First-principles data

1. Ba3CeFe2O8 (space group P-3m1): r2SCAN+U energy offset ΔE to the next same-spin valence band 0.00 eV